Computed values

InGaZnO4 (amorphous, low density, 5.53 g/cm³), Zn atom (bonded to 5 O at 1.92 to 2.35 Å), quenched structure 3, no defects / LAK on r2SCAN geometries (remark: such values missed their lab check; a learned potential made the glass) / quadrupole coupling C_Q of ⁶⁷Zn: 15.7 MHz
amorphous Ga-Zn oxide (Ga:Zn = 1:1), Zn atom (bonded to 4 O; 2.57 Å from the defect) at interstitial H (charge -1; as a hydroxyl; nearest metals Zn at 2.5 Å, Ga at 2.6 Å, Zn at 2.6 Å, Zn at 2.6 Å and Zn at 2.6 Å) / r²SCAN (remark: such values missed their lab check; a learned potential made the glass; it may ionize in a larger cell; metals trap two of the electrons, and in HSE06 such forms are almost never as stable as charge +1; includes a lasting rearrangement of the glass) / quadrupole coupling C_Q of ⁶⁷Zn: -37.9 MHz / field-gradient asymmetry η: 0.42
amorphous GaZnO_x (Ga/Zn = 1/2), Zn atom (bonded to 4 O; 3.54 Å from the defect) at interstitial H (charge -1; as H on metal; nearest metals Zn at 1.6 Å, Zn at 1.6 Å, Zn at 2.6 Å, Zn at 2.8 Å and Zn at 3.5 Å) / LAK on r2SCAN geometries (remark: such values missed their lab check; a learned potential made the glass; usually not the lowest form at this charge; includes a lasting rearrangement of the glass) / quadrupole coupling C_Q of ⁶⁷Zn: -18.0 MHz
amorphous In-Zn oxide (In:Zn = 1:2), Zn atom (bonded to 4 O; 3.39 Å from the defect) at interstitial H (charge -1; as H on metal; nearest metals Zn at 1.5 Å, In at 2.2 Å, Zn at 2.5 Å, In at 2.6 Å and Zn at 2.8 Å) / HSE06 on r2SCAN geometries (remark: such values missed their lab check; a learned potential made the glass; usually not the lowest form at this charge; includes a lasting rearrangement of the glass) / quadrupole coupling C_Q of ⁶⁷Zn: -17.1 MHz
a-InGaZnO (In:Ga:Zn = 2:1:2), Zn atom (bonded to 4 O; 3.86 Å from the defect) at an O vacancy holding one H (charge +1; as H on metal; the missing O was bonded to 3 In and 1 Ga; nearest metals Ga at 1.8 Å, In at 2.4 Å, In at 2.5 Å, In at 2.5 Å and Ga at 3.6 Å) / LAK on r2SCAN geometries (remark: such values missed their lab check; a learned potential made the glass) / quadrupole coupling C_Q of ⁶⁷Zn: 18.8 MHz
a-InGaZnO (In:Ga:Zn = 1:1:4), Zn atom (bonded to 4 O at 1.96 to 2.07 Å), quenched structure 3, no defects / r2SCAN with semicore states (remark: such values missed their lab check; a learned potential made the glass) / quadrupole coupling C_Q of ⁶⁷Zn: 13.9 MHz
amorphous In-Zn oxide (In:Zn = 1:3), Zn atom (neighbours O at 1.99, 1.99 and 1.99 Å; H at 1.62 Å; nearest metal Zn at 2.91 Å; 1.62 Å from the defect) at interstitial H (charge -1; as H on metal; nearest metals Zn at 1.6 Å, Zn at 1.8 Å, In at 2.2 Å, Zn at 2.6 Å and Zn at 3.4 Å) / HSE06 on r2SCAN geometries (remark: such values missed their lab check; a learned potential made the glass; usually not the lowest form at this charge; includes a lasting rearrangement of the glass) / quadrupole coupling C_Q of ⁶⁷Zn: 10.5 MHz / field-gradient asymmetry η: 0.69
a-InGaZnO (In:Ga:Zn = 1:3:6), Zn atom (bonded to 4 O; 2.76 Å from the defect) at interstitial H (charge -1; as H on metal; nearest metals Zn at 1.6 Å, Zn at 1.7 Å, Ga at 2.3 Å, Zn at 2.8 Å and In at 3.1 Å) / r²SCAN (remark: such values missed their lab check; a learned potential made the glass; usually not the lowest form at this charge) / quadrupole coupling C_Q of ⁶⁷Zn: 24.3 MHz / field-gradient asymmetry η: 0.18
amorphous In-Ga-Zn oxide (In:Ga:Zn = 1:1:2), Zn atom (bonded to 4 O at 1.92 to 2.09 Å), defect-free, quenched sample 5 / r²SCAN (remark: such values missed their lab check; a learned potential made the glass; the sign means little, as η is near 1) / quadrupole coupling C_Q of ⁶⁷Zn: -14.1 MHz / field-gradient asymmetry η: 0.93
a-InGaZnO (In:Ga:Zn = 1:3:2), Zn atom (bonded to 4 O at 1.94 to 2.06 Å), quenched structure 1, no defects / r2SCAN with semicore states (remark: such values missed their lab check; a learned potential made the glass) / quadrupole coupling C_Q of ⁶⁷Zn: 19.2 MHz
a-InGaZnO (In:Ga:Zn = 4:2:3), Zn atom (bonded to 5 O; 3.75 Å from the defect) at interstitial H (charge -1; as H on metal; nearest metals In at 1.8 Å, Zn at 2.3 Å, In at 2.8 Å, Zn at 3.0 Å and Zn at 3.1 Å) / r²SCAN (remark: such values missed their lab check; a learned potential made the glass; usually not the lowest form at this charge) / quadrupole coupling C_Q of ⁶⁷Zn: -9.8 MHz / field-gradient asymmetry η: 0.41
amorphous GaZnO_x (Ga/Zn = 1/5), Zn atom (bonded to 4 O at 1.93 to 2.11 Å) (the higher in coupling of 2 such), quenched structure 1, no defects / HSE06 on r2SCAN geometries (remark: such values missed their lab check; a learned potential made the glass) / quadrupole coupling C_Q of ⁶⁷Zn: 29.9 MHz
amorphous InZnO_x (In/Zn = 1/5), Zn atom (bonded to 3 O; to 4 O without the defect; 2.62 Å from the defect) at an O vacancy (charge +2; the missing O was bonded to 4 Zn; nearest metals Zn at 2.1 Å, Zn at 2.5 Å, Zn at 2.6 Å, Zn at 2.7 Å and Zn at 3.7 Å) / LAK on r2SCAN geometries (remark: such values missed their lab check; a learned potential made the glass; includes a lasting rearrangement of the glass) / quadrupole coupling C_Q of ⁶⁷Zn: 47.1 MHz